DFT results

[HSE] near-interfacial V_O defect with one H atom added, a-HfO2 on a-In2O3, 5.4 angstroms inside the HfO2 (amorphous) from interface 1 (remark: one site in one model; a nearby site is lower; a lower state of another sort isn't counted; a lower structure may be missing; the passivant doesn't stay bonded at the defect; includes a wider rearrangement of the stack; not checked against measurements): binding energy (positive if bound) relative to interstitial H 5.4 Å into the amorphous HfO2 (Fermi level at the VBM of amorphous In2O3) = 1.69 eV, binding energy (positive if bound) relative to interstitial H 5.4 Å into the amorphous HfO2 (Fermi level at the CBM of amorphous In2O3) = 1.69 eV